Simulation summary

Task: estimate the r2SCAN+rVV10 result for Tl2TcBr4Cl2 (C2/m).
Answer: electrons per atom (filled shells, Tl 6s) 2.0, band centre from the valence band top (filled shells, Tl 6s) -3.34 eV, electrons per atom (filled shells, Tl 6p) 0.8, electrons per atom (filled shells, Tc 4d) 5.2, band centre from the valence band top (filled shells, Tc 4d) -2.77 eV and electrons per atom (filled shells, Br 4p) 5.3

Task: estimate the r2SCAN result for Pd8Ga2As (C2/m).
Answer: permittivity at 633 nm (ε1) -2.7 and permittivity at 633 nm (ε2) 19

Task: estimate the r2SCAN result for Mg2CoSi2 (C2/m).
Answer: interband ε2 (3 eV) 16 and interband ε2 (5 eV) 9.2

Task: estimate the r2SCAN+rVV10 result for Fr2K2OI2 (I4/mmm).
Answer: field gradient Vzz (Fr) -18.5 ×10²¹ V/m², field gradient's asymmetry (Fr) 0.00, field gradient Vzz (K) -6.44 ×10²¹ V/m², field gradient's asymmetry (K) 0.24, quadrupole coupling size (K) 9.39 MHz and highest NQR line (K) 4.74 MHz

Task: estimate the r2SCAN result for Pd2ZnSi2 (C2/m).
Answer: field gradient Vzz (Pd) 5.67 ×10²¹ V/m², field gradient's asymmetry (Pd) 0.45, quadrupole coupling size (Pd) 90.6 MHz, highest NQR line (Pd) 26.2 MHz, field gradient Vzz (Zn) -10.0 ×10²¹ V/m² and field gradient's asymmetry (Zn) 0.32

Q: What does r2SCAN give for LaPdCu2 (Cmcm)?
A: The colour CIELAB (L*) is 77, the colour CIELAB (a*) is 4, the colour CIELAB (b*) is 1 and the colour CIELAB (C*) is 4.

Q: What does r2SCAN+rVV10 give for ZrSnTe3 (Pnma)?
A: The formation energy is -0.7 eV per atom.

Q: What does r2SCAN give for Ni2RhB (Cmcm)?
A: The formation energy is -0.2 eV per atom.

Q: What does r2SCAN+U+rVV10 give for InTiVBr6 (C2)?
A: The calculated band gap is 1.0 eV.

Q: What does r2SCAN give for LaGa2Si2 (P-3m1)?
A: The bulk modulus is 73 GPa.

Task: estimate the r2SCAN result for WRh5Ir4 (P1).
Answer: colour CIELAB (L*) 89, colour CIELAB (a*) 0.00, colour CIELAB (b*) 1 and colour CIELAB (C*) 1

Task: estimate the r2SCAN+U result for CuRuF6 (P-1).
Answer: nearest neighbours (Ru–F) 1.87 Å and nearest neighbours (Cu–F) 1.92 Å

Q: What does r2SCAN+rVV10 give for La6SbAs2P3 (C2/m)?
A: The wavelength (dip in reflectance) is 520 nm and the reflectance (dip in reflectance) is 30 %.

Q: What does r2SCAN+rVV10 give for LiAlCr4Te8 (F-43m)?
A: The formation energy is -0.5 eV per atom.

Task: estimate the r2SCAN+rVV10 result for LiSbOS (Pca21).
Answer: quadrupole coupling size (Sb) 446 MHz, highest NQR line (Sb) 129 MHz, field gradient Vzz (O) 8.44 ×10²¹ V/m², field gradient's asymmetry (O) 0.13, quadrupole coupling size (O) 5.22 MHz and highest NQR line (O) 1.56 MHz

Q: What does r2SCAN give for TaNb2Mo5 (I4/mmm)?
A: The states at the Fermi level per eV per atom of its element (Ta 5d) is 0.33, the states at the Fermi level per eV per atom of its element (Nb 4d) is 0.34 and the states at the Fermi level per eV per atom of its element (Mo 4d) is 0.48.

Q: What does r2SCAN give for YBi(BO3)2 (R-3)?
A: The electrons per atom (filled shells, Y 4d) is 1.1, the band centre from the valence band top (filled shells, Y 4d) is -3.66 eV, the electrons per atom (filled shells, Bi 6s) is 1.9, the band centre from the valence band top (filled shells, Bi 6s) is -8.16 eV, the electrons per atom (filled shells, Bi 6p) is 1.2 and the band centre from the valence band top (filled shells, Bi 6p) is -4.27 eV.

Task: estimate the r2SCAN+U shifted to the HSE06 gap result for LiFe2F6 (P42/mnm).
Answer: refractive index at 589 nm (across c) 1.57 and refractive index at 589 nm (along c) 0.62

Task: estimate the HSE06 result for TiICl2 (Amm2).
Answer: calculated least direct gap 2.40 eV and calculated band gap with spin-orbit coupling 2.35 eV

Task: estimate the r2SCAN+U result for ZnNiP4O12 (C2/c).
Answer: elastic constant (C11) 90.5 GPa, elastic constant (C12) 45.5 GPa, elastic constant (C13) 43.5 GPa, elastic constant (C22) 150 GPa, elastic constant (C23) 69.5 GPa and elastic constant (C33) 118 GPa

Q: What does HSE06 give for TlCeCoF6 (P-31c)?
A: The calculated least direct gap is 4.41 eV.

Q: What does r2SCAN give for Ru4InSn6 (I-42m)?
A: The plasma frequency is 1.75 eV, the rms Fermi velocity is 1.99 ×10⁵ m/s, the resistivity times mean free path is 36.1 ×10⁻¹⁶ Ω m², the lowest plasma frequency is 1.18 eV, the highest plasma frequency is 1.98 eV and the resistivity times mean free path along best axis is 29.0 ×10⁻¹⁶ Ω m².

Q: What does r2SCAN give for iridium-193 Mössbauer spectra of CaY2IrO6 (P21/c)?
A: The isomer shift against Ir metal (Ir) is -1.08 mm/s.

Q: What does r2SCAN give for Ti3TaC2As2 (P3m1)?
A: The colour CIELAB (L*) is 74, the colour CIELAB (a*) is 1, the colour CIELAB (b*) is 0.00 and the colour CIELAB (C*) is 1.